CCSD(T)//ωB97X-D3(BJ) gives the gas-phase dissociative electron attachment e⁻ + ZrH2F2 → ZrH2F + F⁻ (remark: not checked against measurements) a reaction threshold energy from thermochemistry at 0 K of 3.62 eV.
r²SCAN+rVV10 on r²SCAN geometries predicts that cleavage along a (111) plane doped with Re at Al sites in aluminium (Fm-3m) (Re coverage 3.63 atoms nm⁻² or 1 per 4 primitive 1×1 cells, no net cell charge, cleavage through a 2.30 Å interlayer gap) (remark: not checked against measurements) has a relaxed cleavage energy (sum over both faces) of 2.61 J/m^2.
HISS predicts that a vacancy of N in β-Si3N4 (P63/m) (on the N site with 3 Si neighbours at a mean 1.74 Å, net spin 1 μB at charge -2 and 0 μB at charge -3) (remark: a lower electronic state was found; such values missed their lab check) has an E<sub>rel</sub> (q = -2, from the q = -3 geometry) of 1.14 eV, a Huang–Rhys factor on the q = -2 potential energy surface, starting from the q = -3 structure of 19, an effective phonon energy at charge -2, -2/-3 configuration coordinate of 52 meV, an E<sub>rel</sub> (q = -3, from the q = -2 geometry) of 1.01 eV, a Huang–Rhys factor on the q = -3 potential energy surface, starting from the q = -2 structure of 16 and an effective phonon energy at charge -3, -2/-3 configuration coordinate of 54 meV.
HISS gives a vacancy–B defect pair (V<sub>Ga</sub>–B<sub>Ga</sub>) in wurtzite gallium mononitride (total magnetic moment 3 μB for q = 0 and 2 μB for q = -1, metastable configuration at q = -1) (remark: the spin is unsure; this method missed its lab check) a (-/0) charge transition level above the VBM of 1.88 eV and a (-/0) charge transition level below the CBM of 2.18 eV.
HSE06 gives H at an interstitial site in cubic scandium sesquioxide (Ia-3) (lowest-energy configuration for each charge state) (remark: not checked against measurements) a V<sub>rel</sub> (q = -1, E<sub>F</sub> = VBM) of 3.7 Å³, a relaxation volume ΔV<sub>rel</sub> of the -1 charge state, Fermi energy at the conduction band edge of 2.4 Å³, a slope of defect formation energy vs. (001) biaxial tensile strain, charge state -1, Fermi level at VBM of -47 meV/%, a strain derivative of the defect formation energy for uniaxial stress along [110] (tensile strain positive), charge state -1, E<sub>F</sub> at the VBM, minimum over defect orientations of -28 meV/% and a max. dE_f/dε over orientations (uniaxial stress ∥ [110], tensile ε > 0, q = -1, E<sub>F</sub> = E<sub>VBM</sub>) of -8 meV/%.
rev-vdW-DF2 predicts that the AlH<sub>2</sub>[CH3C(NCH3)2] adsorbate on the (111) facet of Ni (Me-amd: N,N'-dimethylacetamidinate) (remark: this method missed its lab check; some starts fell apart, so it may be short-lived) has an adsorption energy (negative values indicate binding) of -2.13 eV and a formation energy w.r.t. Al(s) + CH<sub>4</sub>(g) + NH<sub>3</sub>(g) + H<sub>2</sub>(g) of 1.98 eV.
r²SCAN+rVV10 gives TiO<sub>2</sub> in the rutile structure with Sc on 2 of the Ti sites and F on 2 of the O sites in 8 formula units (most stable of the configurations tested, unstressed, P1 space group) (remark: not checked against measurements) a normalised weight w_O at the valence band edge of 0.96, a CBM Ti fraction of 0.94 and a CBM O fraction of 0.05.
r²SCAN-D4//ωB97X-D3(BJ) predicts that the gas-phase dissociative ionization e⁻ + HfCpCl3 → HfCpCl2 + Cl⁺ + 2 e⁻ (remark: not checked against measurements) has a reaction threshold energy from thermochemistry at 0 K of 18.06 eV.
HSE06-D3(BJ)//r²SCAN+rVV10 gives the reaction Cu* + 2 Cl* + 2 CH4(g) → Cu vacancy + Cu(CH3)2(g) + 2 HCl(g) at a top Cu atom (originally bonded to 4 Cl) on CuCl2(001) (1.67 nm² cell) (remark: r2SCAN+rVV10 missed its lab check on which materials etch; a lower magnetic state may exist; its electronic state is in doubt) an overall reaction energy, normalised to the number of atoms removed of 6.80 eV.
LAK ΔSCF on r²SCAN geometries predicts that an In atom (with a share of the trapped electrons; neighbours O at 2.09, 2.15, 2.32 and 2.36 Å; nearest metal Ga at 2.67 Å; 1.62 Å from the defect) at an O vacancy (charge 0; the missing O was bonded to 1 In, 2 Ga and 1 Zn; nearest metals Ga at 1.6 Å, In at 1.6 Å, Zn at 1.9 Å, Ga at 3.2 Å and Ga at 3.2 Å) in amorphous oxide with a metal composition of In:Ga:Zn = 1:2:1 (remark: not checked against measurements; a learned potential made the glass; includes a lasting rearrangement of the glass) has an E<sub>B</sub>(In 3d) − ⟨E<sub>B</sub>(In 3d, defect-free film)⟩ of -0.26 eV.
optB88-vdW//rev-vdW-DF2 predicts that CCC(C)O(ads) → CCCC(ads) + O(ads) on the Ru(10-11) surface (remark: the same calculation in rev-vdW-DF2 missed its lab check) has an energy barrier for the surface reaction from the adsorbed initial state of 1.20 eV.
transition-state theory with Eckart tunneling on r²SCAN-D4//ωB97X-D3(BJ) gives the gas-phase reaction Hf(CH3O)3Cp + B(OH)(OSiH3)2 → Hf(OB(OSiH3)2)(CH3O)3 + CpH (second reactant: a molecular model of boron's hydroxyl; surface modeled: silica) (remark: not checked against measurements; another of the model's groups binds in the highest saddle, which may lie too low; part of the path wasn't followed, so the barrier may be higher) a log10 k<sub>HPL</sub> at 100 °C (k in cm³/molecule/s) of -21.3, a log10 k<sub>HPL</sub> at 200 °C (k in cm³/molecule/s) of -20.4, a log10 k<sub>HPL</sub> at 300 °C (k in cm³/molecule/s) of -19.8 and a log10 k<sub>HPL</sub> at 400 °C (k in cm³/molecule/s) of -19.3.
r²SCAN+rVV10 gives (10-10)-oriented wurtzite ZnO with 8.9 HBr/nm² adsorbed on a previously adsorbate-free surface (lateral cell area of 1.34 nm²) (remark: a rebuilt layer, which a real surface needn't reach) a ⟨q<sub>Bader</sub>⟩ before modification, lifted surface Zn bonded to 4 added Br of 1.24 e and a post-modification mean Bader charge, lifted surface Zn bonded to 4 added Br of 1.04 e.
LAK on r²SCAN geometries gives an O atom (bonded to 3 Ga; 2.97 Å from the defect) at interstitial H (charge +1; as a hydroxyl; nearest metals Ga at 2.3 Å, Ga at 2.4 Å, Ga at 2.4 Å, Ga at 2.8 Å and Ga at 3.0 Å) in non-crystalline Ga<sub>2</sub>O<sub>3</sub> (remark: such values missed their lab check; a learned potential made the glass) a ¹⁷O quadrupole coupling C_Q (eQV_zz/h) of 6.07 MHz.
LAK on r²SCAN geometries gives an O atom (neighbours Zn at 1.97 Å (which has 3 O), Zn at 1.97 Å (4 O), Zn at 1.98 Å (4 O), In at 2.13 Å (5 O); 3.66 Å from the defect) at an O vacancy holding one H (charge +1; as H on metal; the missing O was bonded to 1 In and 3 Zn; nearest metals Zn at 1.9 Å, Zn at 2.0 Å, In at 2.4 Å, Zn at 2.8 Å and Zn at 3.1 Å) in amorphous In-Zn-O with In:Zn = 1:5 (remark: such values missed their lab check; a learned potential made the glass) a ¹⁷O quadrupole coupling C_Q (eQV_zz/h) of -2.87 MHz and a η<sub>Q</sub> of 0.41.
ωB97X-D3(BJ) predicts that the TS of the protolysis Pt(CH<sub>2</sub>CHCH<sub>2</sub>)<sub>2</sub>(g) + CH<sub>3</sub>OH(g) → Pt(CH<sub>2</sub>CHCH<sub>2</sub>)(CH<sub>3</sub>O)(g) + CH<sub>3</sub>CHCH<sub>2</sub>(g) (singlet pathway) has an imaginary frequency ν‡ (absolute value) of 1258 cm⁻¹ and a Hirshfeld fragment charge (first reactant) of 0.09 e.
scalar-relativistic CCSD(T) predicts that the yttrium–iridium neutral-atom pair in isolation (lowest-energy state found, zero impact parameter, as a function of c.m. collision energy) (remark: not checked against measurements; less sure, as one determinant describes the pair poorly) has a minimum internuclear distance at a collision energy of 1000 eV of 0.712 Å.
r2SCAN gives fluorine at the Σ7 (321)[-111] symmetric tilt grain boundary in fcc rhodium (on the Rh site under the strongest compression, 1 solute/0.81 nm²) (remark: this method missed its lab check) a ΔE<sub>seg</sub> (bulk Rh substitutional reference, negative = exothermic segregation) of -0.18 eV.
ωB97M-V//ωB97X-D3(BJ) predicts that the gas-phase dissociative ionization e⁻ + SiMe2(NEt2) → SiMe2 + NEt2⁺ (rearranged) + 2 e⁻ (remark: not checked against measurements) has a reaction threshold energy from thermochemistry at 0 K of 7.83 eV.
transition-state theory on r²SCAN+rVV10 with RPBE's prefactor gives isolated Ni_ad on pseudomorphic Ni_2ML/Co(0001) (remark: not checked against measurements; the added element's arrangement is assumed; only a scale, as the barrier is under 3 kT) a k<sub>hop</sub> per path along the easiest direction (T = 250 °C) of 2.2e+11 s⁻¹ and a k<sub>hop</sub> per path along the easiest direction (T = 400 °C) of 3.7e+11 s⁻¹.
LAK + Landauer transport predicts that C at the Σ11(332)[1-10] STGB in bcc Mo (interstitial segregant, 1.07 atoms/nm² of boundary) (remark: the same calculation in r2SCAN missed its lab check on pure metals' clean boundaries; may not be converged) has a Δγ<sub>GB</sub> (specific resistance change from the clean GB) of 0.024 fΩ m², an area-normalized resistance of 0.981 fΩ m², a mean electron reflectivity of 53.2 % and a Landauer G/A of 0.5421 ×10¹⁵ S/m².
RPBE predicts that a 3-atom Ti cluster on bare TiC(100) (lowest form found, unreacted with the surface) (remark: the same calculation in r2SCAN+rVV10 missed its lab check) has an E<sub>b</sub> = [n E<sub>adatom</sub>/slab − E<sub>cluster</sub>/slab − (n − 1) E<sub>slab</sub>]/n of 0.44 eV, a binding energy of one atom to the rest of the adsorbed cluster, relative to an isolated adatom (positive if bound) of 0.80 eV, an energy per atom relative to the bulk metal of 0.81 eV and a cluster binding energy per atom with respect to atoms in vacuum (> 0 if bound) of 4.01 eV.
r²SCAN+rVV10 gives tBuOH adsorbed on hydroxylated α-Al2O3(0001), with 15.3 bridging OH per nm² (coverage 0.73 per nm², intact) an adsorbate charge state from Bader charge analysis (net charge, electron gain negative) of -0.02 e and a VL shift upon adsorption of 0.00 eV.
CCSD(T)//ωB97X-D3(BJ) predicts that the gas-phase reaction SiCl3(CH2CH2CH3) + Si(OH)(OSiH3)3 → SiCl2(OH)(CH2CH2CH3) + SiCl(OSiH3)3 (second reactant: a molecular model of a lone silanol; surface modeled: silica) (remark: not checked against measurements) has a 298 K reaction enthalpy of -2.4 kJ mol⁻¹.
r²SCAN with a full core hole gives the mean spectrum of 8 random O atoms in amorphous oxide with a metal composition of In:Ga:Zn = 5:1:3 (defect-free quenched configuration #2, spectral broadening 1 eV, measured ZnO peak used as the energy calibration standard) (remark: not checked against measurements; a learned potential made the glass) a σ<sub>peak</sub> (O K-edge absorption, 1st of 2 peaks) of 0.85 Mb and an O K-edge XAS peak cross-section (peak 2 of 2) of 0.86 Mb.
r²SCAN+rVV10 gives pseudomorphic aluminum on a bare TiN (111) surface terminated by titanium (film thickness of 3 monolayers) (remark: the slab's magnetism may be an artefact) an E<sub>vac</sub> − E<sub>F</sub> of 4.20 eV, a nearest-neighbor distance from the first layer to substrate Ti of 2.81 Å, a first-layer Bader charge per atom of -0.36 e and an abs(μ<sub>spin</sub>) per atom (Hirshfeld, top layer) of 0.00 Bohr magnetons.
RPBE//r²SCAN+rVV10 predicts that the etch step HBr(g) → Br (on 1 Hf) + H (on 1 O) (HBr splitting its H-Br bond, starting over Hf and O) on fluorinated monoclinic HfO2(001), with 7.6 bridging F per nm² (lateral cell area of 1.06 nm²) (remark: not checked against measurements; the surface is metastable, as it has a lower form) has an initial-state adsorption energy E<sub>ads</sub> (negative values indicate binding) of 0.03 eV and an energy of the product relative to the separated reactants of -0.57 eV.
DD-PBE0 predicts that interstitial H in amorphous In-Ga-Zn oxide (In:Ga:Zn = 2:2:1) (168-atom sample no. 7) (remark: a learned potential made the glass; not checked against measurements) has a (+1/-1) transition level below the conduction band minimum (most stable site for each charge state, hydride only for charge -1) of -0.47 eV and an energy separation E<sub>C</sub> − E<sub>T</sub> for the +1/-1 transition between the lowest-energy sites of the two charge states of -0.11 eV.
r²SCAN ΔSCF gives a P–P defect pair (P<sub>Si</sub>–P<sub>C</sub>) in 4H-carborundum (P6<sub>3</sub>mc) (4H polytype, charge 0, on the C site with 4 Si at 1.88 to 1.90 Å and the Si site with 4 C at 1.88 to 1.89 Å, atom: C with 1 P at 1.81 Å and 3 Si at 1.89 to 1.90 Å, 1.8 Å from the defect) (remark: such values missed their lab check) a C 1s binding energy shift with respect to the corresponding site in the pristine bulk of 0.29 eV, a ΔE<sub>B</sub>(C 1s) relative to the perfect-crystal C site average of 0.27 eV, a C 1s BE shift due to initial-state effects, relative to the same lattice site in the pristine bulk of 0.50 eV and a screening contribution to the C 1s binding-energy shift with respect to the corresponding site in the pristine crystal of -0.21 eV.
RPBE//rev-vdW-DF2 gives HCN(ads) → CH(ads) + N(ads) on the Cu(111) surface a TS energy vs. gas-phase reactant of 2.73 eV.
ωB97M-V//r²SCAN+rVV10 with a CCSD(T) cluster correction gives the etch step (*Si)2(*SiH)GeF + HF(g) → (*Si)(*SiH)GeF2 + *SiH (HF breaking the Ge-Si back bond; Ge in place of the reacting Si atom) on Si(100) 2×1 with both atoms of every dimer bearing one H (lateral cell area of 1.18 nm²) (remark: r2SCAN+rVV10 missed its lab check on barriers) an intrinsic activation energy (relative to the adsorbed reactant) of 2.23 eV, a relative energy of the transition state, with the separated reactants as zero of 1.74 eV and an E<sub>a</sub>,rev of 1.64 eV.
HSE06-D3(BJ)//r²SCAN+rVV10 predicts that the reaction C3H9OSi* + H* → C3H10OSi at a full inhibitor layer of (dimethylamino)trimethylsilane (bound by SiMe3(NMe2) + H* → SiC3H9* + C2H7N; 2.8 per nm²) on amorphous SiO<sub>2</sub> film surface with an areal OH density of 4.1/nm² (lateral cell area: 1.45 nm²) (remark: r2SCAN+rVV10 missed its lab check on layers' densities and losses; a lower path may exist; an unconfirmed saddle; one patch of a glass that a learned potential made; the slab has a lower form) has an E<sub>a</sub> of 1.59 eV.